DFT results

amorphous InGaZnO4 with a low mass density of 5.53 g cm⁻³, Zn atom (neighbours O at 1.84, 1.90 and 2.02 Å; nearest metal Zn at 2.88 Å; 2.37 Å from the defect) at an O vacancy (charge +2; the missing O was bonded to 1 In, 1 Ga and 1 Zn; nearest metals Zn at 2.4 Å, In at 2.5 Å, Ga at 2.7 Å, Zn at 3.0 Å and In at 3.2 Å) by r²SCAN (remark: not checked against measurements; a learned potential made the glass; without the cell's charged background, about 0.2 eV higher per unit of positive charge; with the core hole its sign may differ) => initial-state Zn 1s core-level binding energy shift relative to the Zn average in the defect-free film 1.26 eV, initial-state ΔBE(Zn 1s) vs. the same atom without the defect 0.97 eV